First-principles data

formula & system & theory & remark & Zn 1s BE shift (initial state only) vs. mean Zn BE of the defect-free film [eV] & initial-state Zn 1s core-level binding energy shift relative to the same atom in the defect-free structure [eV] \\
\hline
am-InGaZnO4 & Zn atom (bonded to 4 O; 3.53 Å from the defect) at interstitial H (charge -1; as H on metal; nearest metals Zn at 1.6 Å, Ga at 1.7 Å, Zn at 3.0 Å, Zn at 3.2 Å and Ga at 3.3 Å) & DFT (r2SCAN) & not checked against measurements; a learned potential made the glass; usually not the lowest form at this charge; without the cell's charged background, about 0.2 eV higher per unit of positive charge; with the core hole its sign may differ & 0.32 & 0.14 \\